DFT results

crystal & space group & system & theory & remark & result \\
\hline
Ti4Nb4Rh & I4/mmm & (110) surface, 13.6 Å film & rev-vdW-DF2 & - & computed bandgap energy 0.0 eV \\
Ag$_2$Al & P2/m & magnesium substituting for silver (next to 10 Ag and 2 Al), site fraction 1/16 & r2SCAN+SOC & doubtful: it includes the strain energy of another functional's geometry & substitution energy -0.3 eV \\